Calculated properties

crystal & symmetry & case & functional & remark & result \\
\hline
amorphous Al2O3 with 7.2 OH per nm² & - & surface O atom (bonded to 2 H and Al; donating an H bond to O; level with the adsorbate-free surface's top heavy atom) beside reacted CF3COOH (split into C2F3O2 (on Al) and H (on O)), coverage 0.90 per nm² & r2SCAN on r2SCAN+rVV10 geometries & one small patch, and a learned potential made the glass; the surface is metastable, as it has a lower form; other products may be lower & Bader effective charge of oxygen in the ground state -1.38 e; Bader charge on O in the core-hole state, including the charge of the hole -0.99 e \\
acidic Si–C hydrolysis (cluster: Si(CH$_{3}$)$_{2}$(OH)-CH$_{3}$, model for: low-k SiCOH, etchant: aq. H$_{3}$O⁺) & - & 1 M etchant, +3 explicit H2O, dissociative route & PBE0-D3(BJ)/SMD//B3LYP-D4 & this method missed its lab check; the change with temperature is unreliable; probably too high, as the hydronium must stay beside the bond & log10(k$_{Eyring}$/s⁻¹) per bond at 80 °C with 1 mol/L etchant -11.0; log10(k$_{Eyring}$/s⁻¹) per bond at 160 °C with 1 mol/L etchant -8.3 \\
single Ta adatom on bare θ-TaN(0001), ending in Ta & - & - & rev-vdW-DF2 & - & nearest-neighbor Ta distance at the lowest-energy site 2.67 angstrom; vertical distance above the outermost atom of the clean surface, at the minimum-energy site 2.01 angstrom; atoms-in-molecules (AIM) charge at the lowest-energy site -0.18 e; adatom spin moment magnitude (Hirshfeld) at the preferred adsorption site 0.88 Bohr magnetons \\
isolated O⁰–Ar⁰ atom pair & - & lowest-lying state found, measured from the free-atom dissociation limit & scalar-relativistic LDA & not checked against measurements & interatomic potential at 0.1 Å 10667.2 eV; interatomic potential at 0.125 Å 7490.9 eV; interatomic potential at 0.15 Å 5532.4 eV; interatomic potential at 0.2 Å 3283.6 eV; interatomic potential at 0.25 Å 2073.0 eV; interatomic potential at 0.3 Å 1372.6 eV \\
reaction SiH3OC(CH3)(CHC(CH3)(O))* → SiH2OC(CH3)(CHC(CH3)(O))* + H* on Sc/Si-terminated ScSi(010) (axes c < a < b) & - & - & rev-vdW-DF2 & not checked against measurements; the program warned about an electronic state; a lower, chelated state may have been missed & ΔE$_{r}$ (each adsorbed species calculated separately) -0.17 eV \\
isolated Ru⁰–Os⁰ atom pair & - & lowest-energy electronic state found & scalar-relativistic r2SCAN & - & highest occupied molecular orbital energy at a separation of 1.5 Å -3.93 eV; highest occupied molecular orbital energy at a separation of 1.6 Å -4.00 eV; highest occupied molecular orbital energy at a separation of 1.8 Å -4.13 eV; highest occupied molecular orbital energy at a separation of 2 Å -4.52 eV \\
gas-phase dissociation Hf(OMe)4(PH3)⁺ (rearranged) → Hf(OMe)4⁺ + PH3 & - & - & ωB97M-V//ωB97X-D3(BJ) & not checked against measurements & 0 K dissociation energy 1.57 eV \\
C & Fd-3m & As on C's site, in its lowest form at each charge & HSE06 & - & V$_{rel}$ (q = 0) 11.6 Å^3; rate of change of formation energy with (001) in-plane biaxial tensile strain at charge 0 -598 meV/%; rate of change of the formation energy with uniaxial-stress tensile strain along [110], q = 0, lowest value over orientations -337 meV/%; highest slope of formation energy vs. tensile strain among defect orientations, uniaxial stress along [110], charge 0 -255 meV/% \\
a-InGaZnO$_{4}$ & - & O atom (neighbours Ga at 1.85 Å (which has 4 O), Ga at 1.92 Å (5 O), Zn at 1.93 Å (4 O)), quenched sample no. 4, free of defects, convolved with a 1 eV broadening function, energies calibrated on the observed peak of ZnO & LAK with a full core hole on r2SCAN geometries & not checked against measurements; a learned potential made the glass & O K-edge XAS peak cross-section (1st of 2 peaks) 1.14 Mb; O K-edge XAS peak cross-section (peak 2 of 2) 0.68 Mb \\
dried a-SiO$_{2}$ with strained, exposed Si atoms and 1.4 free OH groups per nm² & - & C atom (bonded to 3 H and C) of intact adsorbed EtSH, 0.69 nm⁻² coverage & r2SCAN ΔSCF on r2SCAN+rVV10 geometries & not checked against measurements; one small patch, and a learned potential made the glass; the surface is metastable, as it has a lower form; at best metastable, as a reacted form is lower & C 1s BE shift referenced to C with 3 H and one C as bonded neighbours in ethanethiol vapour 0.44 eV; initial-state part of the C 1s shift (relative to C bonded to 3 H and C in gaseous EtSH) 1.30 eV; final-state (screening) part of the C 1s shift (relative to C bonded to 3 H and C in gaseous EtSH) -0.86 eV \\
adsorbed Mo atom on an isolated MoS$_{2}$ monolayer (2H polytype) with both in-plane lattice constants expanded by 2% & - & - & rev-vdW-DF2 & the same atoms are lower as another defect; not checked against measurements & zero-charge defect formation energy, bcc molybdenum metal reservoir 4.46 eV; E$_{f}$ (q = 0, Mo-rich) 4.46 eV; E$_{f}$ (q = 0, S-rich) 7.10 eV \\
nitrogen substituting for oxygen in amorphous indium gallium zinc oxide (In:Ga:Zn = 2:1:2) & - & threefold O site in the pristine host, with Ga at 1.90 Å and In at 2.04 and 2.11 Å & HSE06 & a learned potential made the glass; not checked against measurements, and a related check on crystals missed; the RPA puts such levels lower in energy; one site in one model & (+1/-1) CTL below the CBM 0.94 eV \\